DFT results

r2SCAN+rVV10 gives the OH/CoSi2(111) adsorption system, bare substrate with Si-Co-Si trilayer termination (coverage 0.91 per nm², intact) (remark: not checked against measurements) a binding energy to the surface (negative if bound) of -3.92 eV.
rev-vdW-DF2 gives Mo((CH3)3CN)2(N(CH3)2)2 adsorbed on Si-terminated tetragonal MoSi2(112) (remark: this method missed its lab check) a ΔE_ads (negative for stable adsorption) of -3.08 eV and a ΔE_form (ref. Mo(s), CH4(g), NH3(g), H2(g)) of 7.44 eV.
RPA@PBEsol//r2SCAN+rVV10 gives AlCl3 adsorbed on hydroxylated monoclinic ZrO2(-111) with 4.5 × 10¹⁴ bridging OH per cm² (coverage 0.75 per nm², intact) (remark: not checked against measurements; counts from the monomer, though the vapour can be largely dimers; a bond of the surface opens) a binding energy to the surface (negative if bound) of -3.46 eV.
rev-vdW-DF2 predicts that N2O adsorbed on Ru(0001) precovered with 1.3 hfac per nm² (1.59 nm² cell, hfac: hexafluoroacetylacetonate) (remark: this method missed its lab check on clean surfaces) has a ΔE_ads (negative for stable adsorption) of -1.20 eV.
RPBE-D3//r2SCAN+rVV10 predicts that SiMe3Cl adsorbed on GaN(0001), with OH on three in four of the top Ga atoms and H2O on the rest (coverage 0.95 per nm², intact) (remark: not checked against measurements; the slab has an unscreened polarization field; the surface is metastable, as it has a lower form; at best metastable, as a reacted form is lower in r2SCAN+rVV10) has a binding energy to the surface (negative if bound) of -0.41 eV.
r2SCAN+rVV10 gives 1,3-cyclohexadiene adsorbed on α-cristobalite SiO2(101) with 4.9 single silanols per nm² (coverage 0.61 per nm², intact) (remark: this method missed its lab check) a binding energy to the surface (negative if bound) of -0.59 eV.
optB88-vdW//rev-vdW-DF2 predicts that O3(ads) on Ir(111) (1.2 CH3C5H4/nm² preadsorbed) (1.61 nm² cell) (remark: the same calculation in rev-vdW-DF2 missed its lab check on clean surfaces; an adsorbed state may be short-lived; it may split as it lands) has a ΔE_ads (negative for stable adsorption) of -3.00 eV.
ωB97M-V//r2SCAN+rVV10 gives AlCl3 adsorbed on a free monolayer of WS2 (coverage 0.72 per nm², intact) (remark: not checked against measurements; counts from the monomer, though the vapour can be largely dimers) a binding energy to the surface (negative if bound) of -0.78 eV.
rev-vdW-DF2 predicts that additional Cl adatom on Mo(110) already carrying 8.9 Cl atoms/nm² (1.12 nm² cell) (remark: this method missed its lab check on clean surfaces) has a ΔE_ads (negative for stable adsorption) of -2.91 eV and a change in adsorption energy relative to the clean surface (positive = weaker binding) of 1.51 eV.
ωB97M-V//r2SCAN+rVV10 predicts that In(NMe2)3 adsorbed on amorphous InGaZnO4 with 6.9 OH per nm² (coverage 0.86 per nm², intact) (remark: not checked against measurements; one small patch, and a learned potential made the glass; counts from the monomer, though the vapour can be largely dimers; the surface is metastable, as it has a lower form) has a binding energy to the surface (negative if bound) of -3.34 eV.
ωB97M-V//r2SCAN+rVV10 gives WCl5 adsorbed on Si(100)-(2×1), with one F on each dimer atom (coverage 0.85 per nm², intact) (remark: not checked against measurements) a binding energy to the surface (negative if bound) of -0.84 eV.
ωB97M-V//r2SCAN+rVV10 gives EtSH adsorbed on bare MgO(100) (coverage 0.71 per nm², intact) (remark: not checked against measurements) a binding energy to the surface (negative if bound) of -0.48 eV.
rev-vdW-DF2 gives CH2NH adsorbed on the Hf/N termination of HfN(100) (remark: this method missed its lab check) a ΔE_ads (negative for stable adsorption) of -1.98 eV and a formation energy taking CH4(g), NH3(g) and H2(g) as reference states of 0.43 eV.
rev-vdW-DF2 predicts that Hf(NEtMe)4 adsorbed on W(110), with half a layer of O in threefold hollows (2×1) (coverage 0.59 per nm², intact) (remark: not checked against measurements; partly dissociated, with a bond stretched by over 18%; at best metastable, as a reacted form is lower in r2SCAN+rVV10) has a binding energy to the surface (negative if bound) of -2.05 eV.
r2SCAN+rVV10 gives Nb(OEt)5 adsorbed on hydroxylated α-Al2O3(0001), with 15.3 bridging OH per nm² (coverage 0.73 per nm², intact) (remark: not checked against measurements; counts from the monomer, though the vapour can be largely dimers) a binding energy to the surface (negative if bound) of -1.97 eV.
rev-vdW-DF2 predicts that N2 adsorbed on the Al/Co termination of CoAl(110) (remark: this method missed its lab check) has a ΔE_ads (negative for stable adsorption) of -0.94 eV and an energy of formation from NH3(g) and H2(g) of 0.74 eV.
r2SCAN+rVV10 predicts that AlMe2Cl adsorbed on aminated monoclinic HfO2(001), with 3.8 bridging NH2 and 3.8 bridging OH per nm² (coverage 0.95 per nm², intact) (remark: not checked against measurements; counts from the monomer, though the vapour can be largely dimers; the surface is metastable, as it has a lower form) has a binding energy to the surface (negative if bound) of -2.10 eV.
r2SCAN+rVV10 gives ZrCl4 adsorbed on fluorinated rutile TiO2(110) with 5.2 terminal and 5.2 bridging F per nm² (coverage 0.87 per nm², intact) (remark: not checked against measurements; depends on the slab's thickness; the surface is metastable, as it has a lower form) a binding energy to the surface (negative if bound) of -0.71 eV.
r2SCAN+rVV10 predicts that CH3CH2SH on pristine TiN(100) (coverage 0.86 per nm², intact) (remark: this method missed its lab check) has a binding energy to the surface (negative if bound) of -0.85 eV.
RPBE//rev-vdW-DF2 predicts that O2 adsorbed on Ni/Si-terminated NiSi(111) (remark: the same calculation in rev-vdW-DF2 missed its lab check) has a ΔE_ads (negative for stable adsorption) of -2.51 eV and an energy of formation from H2O(g) and H2(g) of 2.21 eV.
optB88-vdW//rev-vdW-DF2 gives CH3NCH2 adsorbed on the Al/Rh termination of RhAl(110) (remark: the same calculation in rev-vdW-DF2 missed its lab check) a ΔE_ads (negative for stable adsorption) of -1.32 eV and a formation energy taking CH4(g), NH3(g) and H2(g) as reference states of 1.73 eV.
HSE06-D3//r2SCAN+rVV10 predicts that ZnMe2 adsorbed on hydroxylated wurtzite ZnO(0001), with 5.6 bridging OH per nm² (coverage 0.92 per nm², intact) (remark: not checked against measurements; the slab has an unscreened polarization field; at best metastable, as a reacted form is lower in r2SCAN+rVV10; a bond of the surface opens) has a binding energy to the surface (negative if bound) of -1.06 eV.
r2SCAN+rVV10 predicts that N2H4/H:4H-SiC(0001), with each top-layer Si bonded to a single H (coverage 1.02 per nm², intact) (remark: not checked against measurements) has a binding energy to the surface (negative if bound) of -0.19 eV.
r2SCAN+rVV10 gives SF4/Co(0001), clean surface (coverage 1.19 per nm², intact) (remark: this method missed its lab check; at best metastable, as a reacted form is lower in r2SCAN+rVV10) a binding energy to the surface (negative if bound) of -0.97 eV.